Simulation summary

pair of neutral Os and Tl atoms in vacuum, lowest state found, referenced to the free atoms by scalar-relativistic Hartree-Fock (remark: not checked against measurements; lacks spin-orbit coupling, which matters here) -> energy relative to the separated atoms at R = 1.2 Å 150.3 eV, energy relative to the separated atoms at R = 1.3 Å 100.2 eV, energy relative to the separated atoms at R = 1.4 Å 67.59 eV, energy relative to the separated atoms at R = 1.5 Å 46.14 eV, energy relative to the separated atoms at R = 1.6 Å 31.33 eV, energy relative to the separated atoms at R = 1.8 Å 13.96 eV
an isolated pair of neutral Hf and Tl atoms, lowest electronic state found, relative to the separate atoms by scalar-relativistic PBE0 (remark: not checked against measurements) -> energy relative to the separated atoms at R = 1 Å 325.6 eV, energy relative to the separated atoms at R = 1.1 Å 207.3 eV
an isolated pair of neutral La and Pb atoms, lowest electronic state found, relative to the separate atoms by scalar-relativistic r²SCAN (remark: not checked against measurements) -> energy relative to the separated atoms at R = 0.9 Å 600.6 eV, energy relative to the separated atoms at R = 1 Å 382.6 eV, energy relative to the separated atoms at R = 1.1 Å 248.5 eV
pair of neutral Re and Os atoms in vacuum, lowest state found, referenced to the free atoms by scalar-relativistic MP2 (remark: not checked against measurements; lacks spin-orbit coupling, which matters here; far from CCSD(T), as second order isn't enough) -> energy relative to the separated atoms at R = 1.5 Å 16.14 eV, energy relative to the separated atoms at R = 1.6 Å 5.943 eV